According to BEEF-vdW, ferberite (FeWO₄) (P2/c, monoclinic) (remark: in its own antiferromagnetic order) has a magnetic moment of 0.00 μB per atom.
At the HSE06 level, B2 TiOs shows a ΔE_f of -0.91 eV per atom.
According to HSE06, zinc-blende BP (F-43m) (on the r2SCAN structure) has a calculated energy band gap of 1.96 eV. Experiment gives it a band gap of 2.1 eV.
At the rev-vdW-DF2 level, spinel CdFe2O4 (Fd-3m) shows a local spin moment on Fe of 3.56 Bohr magnetons.